Simulation summary

compound	system	method	remark	segregation energy from a substitutional site in bulk RuAl (negative if bound) (most stable site) [eV]
Ni replacing Ru at the Σ7 (321) symmetric tilt boundary about [-111] in CsCl-type RuAl	A = 1.00 nm² per solute	RPBE	not checked against measurements	-0.45